Computed values

formula	symmetry	system	theory	result	measured
MgAg6Sn	P-6m2, No. 187	-	r²SCAN	ρ 9.05 g/cc; decomposition energy (negative if stable) 30 meV/atom; cohesive energy 2.81 eV/atom; Fermi-level density of states 0.33 per eV per atom	-
Cs2CuPdI5	Pmm2, No. 25	-	r2SCAN+rVV10	electron effective mass for density of states calculations 0.32 m0; m*_e along the lightest axis 0.27 m0; largest principal value of the conduction-band effective mass tensor 0.43 m0; splitting between the lowest and next conduction bands at the conduction band minimum 3.28 eV; hole DOS mass 2.43 m0; hole effective mass in the lightest direction 1.01 m0	-
AcPtSn	P-62m, No. 189	-	anisotropic Eliashberg theory in PBEsol	anisotropic Eliashberg T_c 0.0 K	-
CdZn(OH)4	P-3m1	-	r2SCAN+rVV10	hole effective mass in the heaviest direction 2.08 m0; separation ΔE between the top valence band and the next lower band at the hole band edge 0.49 eV; minimum energy separation to the next conduction band for states near the CBM 2.17 eV; minimum splitting between the top two valence bands near the VBM 0.00 eV; hole effective mass averaged in the layer plane 1.06 m0	-
Si2CN2H2	Cmc2_1, No. 36	-	r²SCAN	ρ 2.54 g/cc; decomposition energy (negative if stable) 40 meV/atom; cohesive energy 5.19 eV/atom	-
LiMg2Ga	Fm-3m, No. 225	wavelength: 250, thickness: 10	PBE, for the best-conducting or the mean polarisation	lowest plasmon energy (best-conducting or mean polarization) 11.60 eV	-
Bi2ScGaO6	R3, No. 146	-	HSE06	net spin moment 0.00 μ_B/atom	-
K2LiCuSi4	Ama2, No. 40	-	r²SCAN	average volume per atom 26.3 Å³/atom	-
SrNiBN	P4/nmm, No. 129	-	PBEsol	ρ(300 K) 109.4 micro-ohm cm	-
SnO2	I-42d, No. 122	treated as non-magnetic	r²SCAN	formation enthalpy -1.40 eV/atom	SnO2 (tetragonal, P42/mnm): formation enthalpy = -580.7 kJ/mol (298 K)
Zr6ZnBi2	P-62m	-	r²SCAN	r2SCAN plasma frequency 2.56 eV; r2SCAN square-wire resistivity ρ (w = 8 nm, T = 300 K) 29.2 micro-ohm cm; r2SCAN electron-phonon resistivity at 77 K in the Ziman approximation 7.33 micro-ohm cm; r2SCAN phonon-limited TCR at 300 K 0.36 % per K; electron transport lifetime τ_tr at 300 K (Drude model, r2SCAN) 17.0 fs; resistivity anisotropy ρ_max/ρ_min (r2SCAN) 4.29	-
Mo3Sb	Pm-3n, No. 223	-	PBE	average volume per atom 16.7 Å³/atom	-
Cs2Se3S2	Cmc2_1, No. 36	-	G0W0 from r2SCAN (with r2SCAN's spin-orbit coupling added)	calculated lowest direct G₀W₀ quasiparticle gap including SOC 2.31 eV; calculated G0W0+SOC direct–fundamental gap difference 0.11 eV	-
Rb2Zn10P3I13	Cm, No. 8	-	HSE06	calculated energy gap 3.20 eV	-
CaY2Co2	R-3m	-	PBEsol	ρ 4.38 g/cc; Fermi-level density of states 1.15 per eV per atom	-
K5LiSb2	P6_3/mmc, No. 194	-	r²SCAN	formation enthalpy -0.57 eV/atom	-
Mo3B4	Immm, No. 71	-	r²SCAN	root-mean-square band velocity at E_F 5.52 10⁵ m/s	-
Tc2OsC	P-6m2	-	isotropic Eliashberg theory in PBEsol, with spin-orbit coupling	isotropic Eliashberg T_c with SOC 0.3 K	-
layered perovskite NaLaTiO4	-	-	r²SCAN	calculated energy gap 3.02 eV	-
Na2Zn(OH)4	P21/c	-	r²SCAN	calculated energy gap 3.95 eV	-
CsTlBi2S4	Pm	-	HSE06	calculated minimum direct energy gap 1.71 eV; calculated fundamental gap including spin–orbit effects 1.11 eV	-
WSeS	P-3m1, No. 164	-	r2SCAN+rVV10	net spin moment 0.00 μ_B/atom	-
NbVO5	Cmcm	-	r2SCAN+rVV10	calculated ΔE (lowest direct gap − fundamental gap, free-standing 1L) 0.26 eV; IP of the freestanding monolayer 8.82 eV; work function difference ΔΦ between the two faces of a free-standing layer 0.00 eV; calculated band gap increase from bulk to freestanding monolayer 0.06 eV; 2D magnetization M_2D of a freestanding layer 0 μB per nm²	-
cubic perovskite KBiO3	-	-	r²SCAN	root-mean-square band velocity at E_F 2.74 10⁵ m/s	-
WO2I2·H2O	Pmn2_1, No. 31	-	r2SCAN+rVV10	net spin moment 0.00 μ_B/atom	-
Li15Cu8Si8	R-3m	-	r²SCAN	lowest plasma energy ħω_p over all polarisations 4.63 eV; total solar absorptance of a smooth, flat surface 31 %; plasmonic quality factor −ε_1/ε_2 at 532 nm 0.00; reflectivity R(λ = 532 nm) 5 %; visible light transmittance of a film 10 nm thick 86 %; absolute reflectance anisotropy between polarizations at 532 nm 0 points	-
Li2CN2	I4/mmm	-	HSE06	calculated energy gap 4.92 eV	-
Li3VS4	I-42m, No. 121	-	r2SCAN, of the electrons alone, at long wavelengths	refractive index n 2.150; birefringence Δn 0.011	-
GaSi2As	P3m1	-	r²SCAN	net spin moment 0.00 μ_B/atom	-
TaSb2	C2/m, No. 12	-	PBEsol, at 300 K with vibrations	atomic volume at 300 K with phonon contributions (PBEsol) 22.28 Å³/atom	-
TaO2F	P4/mmm	-	r2SCAN+rVV10	minimum optical vibrational frequency -166 cm⁻¹; highest zone-centre phonon wavenumber with the longitudinal-optical (LO) correction 945 cm⁻¹	-
K4SeS	P4/mmm, No. 123	-	r2SCAN with independent particles and HSE06's gap	high-frequency dielectric constant ε_∞ in the independent-particle approximation 3.15; Abbe value 12.2; variation of the optical absorption onset with polarisation 0.00 eV; maximum theoretical power conversion efficiency (PCE) of a solar absorber layer 500 nm thick 2.3 %; optical absorption coefficient α at 589 nm 0.00 per μm	-